1. orthorhombic CsBiHgSe$_{3}$ (Cmcm), gap: own, wavelength: 2000, thickness: 500: r²SCAN+rVV10 with independent particles and r²SCAN+rVV10's gap, at 2000 nm refractive index at 2000 nm, if that lies below the direct gap 3.12, birefringence at 2000 nm, if that lies below the direct gap 0.594